First-principles data

rev-vdW-DF2//r2SCAN+rVV10 run on PH3 adsorbed on the bare (111) surface of Ge in a (2×2) adatom plus rest-atom reconstruction, 0.60 intact molecules per nm² (remark: the same calculation in r2SCAN+rVV10 missed its lab check) finished: E_ad (negative values indicate attraction to the surface) = -0.32 eV